r2SCAN+rVV10 gives La<sub>12</sub>Co<sub>5</sub>Ni in C2/m a magnetization of 0.028 T and a spin polarization P at the Fermi energy of 12 %. DFT (r2SCAN) predicts that Hf<sub>2</sub>Fe<sub>2</sub>In in Cmmm has a magnetization of 0.44 T and a spin polarization P at the Fermi energy of -2 %. DFT (r2SCAN) predicts that Sc6Co5Zn in Immm has a magnetization of 0.15 T and a spin polarization P at the Fermi energy of 25 %. DFT (r2SCAN) predicts that Sr<sub>5</sub>(AsO<sub>4</sub>)<sub>3</sub>(O<sub>2</sub>) in P6<sub>3</sub>/m has a magnetization of 0.036 T. DFT (r2SCAN) gives TiMn<sub>2</sub>Ga<sub>4</sub> in I4/mmm a magnetization of 0.56 T and a spin polarization P at the Fermi energy of -25 %. r2SCAN+rVV10 predicts that FrCuCrTe<sub>3</sub> in P2<sub>1</sub>/m has a magnetization of 0.16 T and a spin polarization P at the Fermi energy of 33 %. DFT (r2SCAN) gives Yb<sub>6</sub>NpO<sub>12</sub> in R-3 a magnetization of 0.32 T. r2SCAN+rVV10 gives CH<sub>3</sub>EuO<sub>7</sub>S in P4<sub>3</sub> a magnetization of 0.51 T. DFT (r2SCAN) predicts that NbVFe<sub>2</sub> in P4/mmm has a magnetization of 0.51 T and a spin polarization P at the Fermi energy of 11 %. r2SCAN+U+rVV10 predicts that Rb2NaCu2Br6 in C2/m has a magnetization of 0.034 T and a spin polarization P at the Fermi energy of -100 %. DFT (r2SCAN) predicts that Ag3Sb4F24 in I-43d has a magnetization of 0.025 T and a spin polarization P at the Fermi energy of -100 %. r2SCAN+U+rVV10 gives NpCuCl5 in C2/c, No. 15 a magnetization of 0.18 T. DFT (r2SCAN) predicts that HfCo<sub>4</sub>Rh in F-43m has a magnetization of 1.07 T and a spin polarization P at the Fermi energy of -41 %. DFT (r2SCAN) gives Eu3Cu2Zn2P4 in P-3m1 a magnetization of 1.14 T and a spin polarization P at the Fermi energy of 100 %. DFT (r2SCAN) gives Ti<sub>6</sub>TaCo<sub>5</sub> in Immm a magnetization of 0.19 T and a spin polarization P at the Fermi energy of 29 %. DFT (r2SCAN) gives Ti5NbMn6 in Immm a magnetization of 0.30 T and a spin polarization P at the Fermi energy of -77 %.